crystal & case & method & remark & result \\
\hline
gaseous HfCpMe3 & name: (cyclopentadienyl)trimethylhafnium & G0W0@ωB97X-D3(BJ)//ωB97X-D3(BJ) & not checked against measurements & binding energy of occupied level 13 (counted from the highest, with levels of like energy grouped) 27.3 eV \\
gaseous OsO2Cl & name: chlorodioxoosmium & G0W0@ωB97X-D3(BJ)//ωB97X-D3(BJ) & not checked against measurements & binding energy of occupied level 13 (counted from the highest, with levels of like energy grouped) 15.6 eV; binding energy of occupied level 14 (counted from the highest, with levels of like energy grouped) 16.3 eV; binding energy of occupied level 15 (counted from the highest, with levels of like energy grouped) 16.7 eV; binding energy of occupied level 16 (counted from the highest, with levels of like energy grouped) 26.0 eV; binding energy of occupied level 17 (counted from the highest, with levels of like energy grouped) 29.7 eV; binding energy of occupied level 18 (counted from the highest, with levels of like energy grouped) 30.7 eV \\
gaseous Ir(hfac)(C2H4) & name: (ethylene)(hexafluoroacetylacetonato)iridium & G0W0@ωB97X-D3(BJ)//ωB97X-D3(BJ) & not checked against measurements & binding energy of occupied level 13 (counted from the highest, with levels of like energy grouped) 15.5 eV; binding energy of occupied level 14 (counted from the highest, with levels of like energy grouped) 16.1 eV; binding energy of occupied level 15 (counted from the highest, with levels of like energy grouped) 16.1 eV; binding energy of occupied level 16 (counted from the highest, with levels of like energy grouped) 16.2 eV; binding energy of occupied level 17 (counted from the highest, with levels of like energy grouped) 16.3 eV; binding energy of occupied level 18 (counted from the highest, with levels of like energy grouped) 16.9 eV \\
gaseous SiMe2(OSiH3) & name: dimethyl(siloxo)silicon & G0W0@ωB97X-D3(BJ)//ωB97X-D3(BJ) & not checked against measurements & binding energy of occupied level 13 (counted from the highest, with levels of like energy grouped) 16.3 eV; binding energy of occupied level 14 (counted from the highest, with levels of like energy grouped) 19.0 eV; binding energy of occupied level 15 (counted from the highest, with levels of like energy grouped) 22.3 eV; binding energy of occupied level 16 (counted from the highest, with levels of like energy grouped) 22.9 eV; binding energy of occupied level 17 (counted from the highest, with levels of like energy grouped) 30.6 eV \\
gaseous GeCl2(NMe3) & name: dichloro(trimethylamine)germanium & G0W0@ωB97X-D3(BJ)//ωB97X-D3(BJ) & not checked against measurements & binding energy of occupied level 13 (counted from the highest, with levels of like energy grouped) 21.0 eV; binding energy of occupied level 14 (counted from the highest, with levels of like energy grouped) 23.6 eV; binding energy of occupied level 15 (counted from the highest, with levels of like energy grouped) 24.0 eV; binding energy of occupied level 16 (counted from the highest, with levels of like energy grouped) 24.1 eV; binding energy of occupied level 17 (counted from the highest, with levels of like energy grouped) 30.1 eV \\
gaseous W(CO)5(NH3) & name: amminepentacarbonyltungsten & G0W0@ωB97X-D3(BJ)//ωB97X-D3(BJ) & not checked against measurements & binding energy of occupied level 13 (counted from the highest, with levels of like energy grouped) 18.4 eV; binding energy of occupied level 14 (counted from the highest, with levels of like energy grouped) 18.9 eV; binding energy of occupied level 15 (counted from the highest, with levels of like energy grouped) 29.6 eV; binding energy of occupied level 16 (counted from the highest, with levels of like energy grouped) 33.2 eV; binding energy of occupied level 17 (counted from the highest, with levels of like energy grouped) 34.1 eV \\
gaseous AsEt2 & name: diethylarsenic & G0W0@ωB97X-D3(BJ)//ωB97X-D3(BJ) & not checked against measurements & binding energy of occupied level 13 (counted from the highest, with levels of like energy grouped) 17.2 eV; binding energy of occupied level 14 (counted from the highest, with levels of like energy grouped) 17.9 eV; binding energy of occupied level 15 (counted from the highest, with levels of like energy grouped) 20.0 eV; binding energy of occupied level 16 (counted from the highest, with levels of like energy grouped) 21.1 eV; binding energy of occupied level 17 (counted from the highest, with levels of like energy grouped) 24.2 eV; binding energy of occupied level 18 (counted from the highest, with levels of like energy grouped) 24.5 eV \\
gaseous GeClBr2 & name: dibromochlorogermyl radical & G0W0@ωB97X-D3(BJ)//ωB97X-D3(BJ) & not checked against measurements & binding energy of occupied level 13 (counted from the highest, with levels of like energy grouped) 14.0 eV; binding energy of occupied level 14 (counted from the highest, with levels of like energy grouped) 17.3 eV; binding energy of occupied level 15 (counted from the highest, with levels of like energy grouped) 17.8 eV; binding energy of occupied level 16 (counted from the highest, with levels of like energy grouped) 24.4 eV; binding energy of occupied level 17 (counted from the highest, with levels of like energy grouped) 24.8 eV; binding energy of occupied level 18 (counted from the highest, with levels of like energy grouped) 25.7 eV \\
gaseous Co(acac)(C2H4) & name: (acetylacetonato)(ethylene)cobalt & G0W0@ωB97X-D3(BJ)//ωB97X-D3(BJ) & not checked against measurements & binding energy of occupied level 13 (counted from the highest, with levels of like energy grouped) 10.6 eV; binding energy of occupied level 14 (counted from the highest, with levels of like energy grouped) 10.7 eV; binding energy of occupied level 15 (counted from the highest, with levels of like energy grouped) 11.3 eV; binding energy of occupied level 16 (counted from the highest, with levels of like energy grouped) 11.5 eV; binding energy of occupied level 17 (counted from the highest, with levels of like energy grouped) 12.3 eV; binding energy of occupied level 18 (counted from the highest, with levels of like energy grouped) 12.4 eV \\
gaseous PEt2 & name: diethylphosphorus & G0W0@ωB97X-D3(BJ)//ωB97X-D3(BJ) & not checked against measurements & binding energy of occupied level 13 (counted from the highest, with levels of like energy grouped) 17.7 eV; binding energy of occupied level 14 (counted from the highest, with levels of like energy grouped) 20.1 eV; binding energy of occupied level 15 (counted from the highest, with levels of like energy grouped) 21.4 eV; binding energy of occupied level 16 (counted from the highest, with levels of like energy grouped) 24.2 eV; binding energy of occupied level 17 (counted from the highest, with levels of like energy grouped) 24.7 eV \\
gaseous CrOF2 & name: difluorooxochromium & G0W0@ωB97X-D3(BJ)//ωB97X-D3(BJ) & not checked against measurements & binding energy of occupied level 13 (counted from the highest, with levels of like energy grouped) 16.5 eV; binding energy of occupied level 14 (counted from the highest, with levels of like energy grouped) 16.7 eV; binding energy of occupied level 15 (counted from the highest, with levels of like energy grouped) 30.1 eV; binding energy of occupied level 16 (counted from the highest, with levels of like energy grouped) 30.7 eV; binding energy of occupied level 17 (counted from the highest, with levels of like energy grouped) 36.2 eV \\
gaseous SiH2(CF3) & name: dihydrido(trifluoromethyl)silicon & G0W0@ωB97X-D3(BJ)//ωB97X-D3(BJ) & not checked against measurements & binding energy of occupied level 13 (counted from the highest, with levels of like energy grouped) 38.0 eV; binding energy of occupied level 14 (counted from the highest, with levels of like energy grouped) 40.6 eV \\
gaseous IO2 & name: iodine dioxide & G0W0@ωB97X-D3(BJ)//ωB97X-D3(BJ) & not checked against measurements & binding energy of occupied level 13 (counted from the highest, with levels of like energy grouped) 29.7 eV; binding energy of occupied level 14 (counted from the highest, with levels of like energy grouped) 31.3 eV \\
gaseous P(NMe2)3 & name: tris(dimethylamino)phosphine & G0W0@ωB97X-D3(BJ)//ωB97X-D3(BJ) & - & binding energy of occupied level 13 (counted from the highest, with levels of like energy grouped) 15.2 eV; binding energy of occupied level 14 (counted from the highest, with levels of like energy grouped) 15.7 eV; binding energy of occupied level 15 (counted from the highest, with levels of like energy grouped) 16.3 eV; binding energy of occupied level 16 (counted from the highest, with levels of like energy grouped) 16.3 eV; binding energy of occupied level 17 (counted from the highest, with levels of like energy grouped) 17.9 eV \\
gaseous SiCl2(NCO) & name: dichloro(isocyanato)silicon & G0W0@ωB97X-D3(BJ)//ωB97X-D3(BJ) & not checked against measurements & binding energy of occupied level 13 (counted from the highest, with levels of like energy grouped) 16.7 eV; binding energy of occupied level 14 (counted from the highest, with levels of like energy grouped) 17.9 eV; binding energy of occupied level 15 (counted from the highest, with levels of like energy grouped) 20.5 eV; binding energy of occupied level 16 (counted from the highest, with levels of like energy grouped) 25.6 eV; binding energy of occupied level 17 (counted from the highest, with levels of like energy grouped) 26.3 eV; binding energy of occupied level 18 (counted from the highest, with levels of like energy grouped) 29.7 eV \\
gaseous MoCl(OEt) & name: chloro(ethoxo)molybdenum & G0W0@ωB97X-D3(BJ)//ωB97X-D3(BJ) & not checked against measurements & binding energy of occupied level 13 (counted from the highest, with levels of like energy grouped) 12.6 eV; binding energy of occupied level 14 (counted from the highest, with levels of like energy grouped) 13.9 eV; binding energy of occupied level 15 (counted from the highest, with levels of like energy grouped) 15.0 eV; binding energy of occupied level 16 (counted from the highest, with levels of like energy grouped) 16.0 eV; binding energy of occupied level 17 (counted from the highest, with levels of like energy grouped) 16.5 eV; binding energy of occupied level 18 (counted from the highest, with levels of like energy grouped) 20.7 eV \\